DFT results

formula, system, method, mean Bader net atomic charge on nitrogen [e]
"wurtzite AlN doped with Hf (6.25% of cation sites), charge-compensated by cation vacancies (2.08% of cation sites)", "(0001) film at +3% biaxial strain, one quasi-random Al44Hf3N48 cell", r²SCAN+rVV10, -2.44